ordered Ga₀.₇₅Al₀.₂₅As₀.₅Sb₀.₅ (space group Pmm2, no. 25), neutral As_Ga (site 3 of 3), 32-atom cell by PBEsol+D3 → theoretical gap between filled and empty levels 0.000 eV
ordered W₀.₅Mo₀.₅S₂ (space group P-6m2, no. 187), Sc_W, 1 in 4 by PBE0 (remark: doubtful: the moment doesn't fit the electron count, so bands are partly filled on this k-mesh) → theoretical gap between filled and empty levels 0.000 eV, net spin moment of the cell 2 μB, largest spin moment on one atom 0.291 μB
Ba₂Ge (space group Pnma, no. 62), Sn_Ge, 1 in 8 by SCAN → theoretical gap between filled and empty levels 0.140 eV
LaAlSi (space group I41md) by r²SCAN → theoretical gap between filled and empty levels 0.000 eV
CdHg2SeTe2 (space group P3m1), Br substituting for Se, 1 in 4 by r²SCAN → theoretical gap between filled and empty levels 0.000 eV
ordered Si₀.₁₂₅Ge₀.₈₇₅ (space group Amm2, no. 38) by PBEsol → theoretical gap between filled and empty levels 0.000 eV
InAl3AsSb3 (space group R3m), Hg substituting for In, 1 in 4 by HSE06 → theoretical gap between filled and empty levels 0.000 eV
InGaAlAs₃ (space group P3m1, no. 156), Si_Al, 11.1% Si by LDA → theoretical gap between filled and empty levels 0.000 eV
Mg₆S₂Se₃Te (space group P3m1, no. 156), Br_Se (site 1 of 3), 1 in 12 by r²SCAN0 → theoretical gap between filled and empty levels 0.000 eV
MoSSe (space group P3m1, no. 156), Br_Se (site 3 of 4), 8.33% Br by PBEsol → theoretical gap between filled and empty levels 0.000 eV
TiSn₂Se₆ (space group P-3m1, no. 164), neutral Sn_Ti, 36-atom cell by r²SCAN → theoretical gap between filled and empty levels 0.000 eV
chalcopyrite copper indium selenide (space group I-42d, no. 122), neutral Cu_In, 32-atom cell by r²SCAN → theoretical gap between filled and empty levels 0.000 eV
InGaAsBi (space group R3m, no. 160), neutral As_Bi, 28-atom cell by AM05 → theoretical gap between filled and empty levels 0.000 eV
GeSSe (space group P3m1, no. 156) by LDA → theoretical gap between filled and empty levels 0.000 eV
2H-molybdenum(IV) selenide, Sb_Mo, 1 in 8 by HSE06 (remark: doubtful: the step to a band edge, which was taken from another method's bands, may not hold here) → theoretical gap between filled and empty levels 0.000 eV
Al₂NP (space group P3m1, no. 156), neutral P_Al (3-fold site), 36-atom cell by PBE+D3 → theoretical gap between filled and empty levels 0.000 eV